Calculated properties

Crystal & System & Functional & Remark & Result \\
\hline
Cu(100) + 15.8 F/nm² (adsorbed on the bare surface) & reaction HF(g) → F(surface) + 1/2 H2(g), A = 1.01 nm² per surface cell & rev-vdW-DF2//r2SCAN+rVV10 & r2SCAN+rVV10 missed its lab check; a rebuilt layer, which a real surface needn't reach & average reaction energy from zero to this coverage 0.09 eV \\
amorphous SiO2 surface model (OH coverage = 4.1 nm⁻²) & band of the O-H stretch of hydrogen-bonded OH bonded to Si (mixed with the O-H stretch of weakly hydrogen-bonded OH bonded to Si; the higher in wavenumber of 2 such; one mode per cell) at the reacting site before the step O-H* + O-Si(nPr)Cl2* → (O)2Si(nPr)Cl* + HCl (earlier: Si(nPr)Cl3 binds at O-H and loses Cl as HCl), A_cell = 1.5 nm² & PBEsol & not checked against measurements; one small patch, and a learned potential made the glass & per-cell infrared absorption intensity for light polarized normal to the surface 180 km/mol \\
the reaction cyclo[C(CH3)(SiCl3)CHCHCHCH]* → (MeCp)* + SiCl3* on Si-terminated HfSi(210) (axes b < c < a) & - & r2SCAN+rVV10//rev-vdW-DF2 & not checked against measurements & reaction energy with each species adsorbed separately -2.15 eV \\
initially bare Si-Co-Si-trilayer-terminated CoSi2(111) after adsorption of 16.4 Br per nm² & reaction Br(g) → Br(surface), A = 1.10 nm² per surface cell & RPBE//r2SCAN+rVV10 & not checked against measurements; a rebuilt layer, which a real surface needn't reach; r2SCAN+rVV10's magnetism here may be an artefact & average reaction energy from zero to this coverage -1.82 eV \\